DFT results

Calculations on Zn-Ge co-doped wurtzite AlN with 8.33% Zn and 8.33% Ge on the cation sites (zero pressure, single Al₄₀Zn₄Ge₄N₄₈ SQS realization, uniform (no nucleation or domain walls) switching through the layered hexagonal structure) with DFT (PBEsol) (remark: not checked against measurements) yield a switching barrier E_b of 235.5 meV per formula unit, an E_reversed − E_initial (dopants fixed in place) of 1.8 meV per formula unit and a half the switched polarization along c of 134.5 μC/cm2. With DFT (LDA), we obtain for HfSSe on ZrS₂ with the S plane at the interface (S-Hf-Se upward), sliding from AbC AbC to AbC BcA stacking (stacking order: bottom → top, anions: uppercase, in-plane lattices: strained to match) (remark: not checked against measurements) a peak interlayer shear stress out of AbC AbC stacking of 566 MPa.